## underdense amorphous InGaZnO₄ of density 5.53 g/cm³, O atom (bonded to 2 In, 1 Ga and 1 Zn; 2.73 Å from the defect) at interstitial H (charge +1; as a hydroxyl; nearest metals Zn at 2.4 Å, Zn at 2.4 Å, Zn at 2.4 Å, Ga at 2.4 Å and In at 2.7 Å)
HSE06 on r2SCAN geometries results
remark: such values missed their lab check; a learned potential made the glass
quadrupole coupling C_Q of ¹⁷O: 2.70 MHz